Calculated properties

Crystal, Space group, Method, Occupation n_3d per Ti atom, Mean energy of the filled titanium 3d states measured from the Fermi level [eV], Occupation n_4d per Ru atom, Mean energy of the filled ruthenium 4d states measured from the Fermi level [eV], Occupation n_2p per O atom, Mean energy of the filled oxygen 2p states measured from the Fermi level [eV]
tetragonal O6RuSr2Ti, "P4/mmm, No. 123", DFT (r2SCAN), 2.0, -4.81, 5.9, -4.17, 5.0, -4.06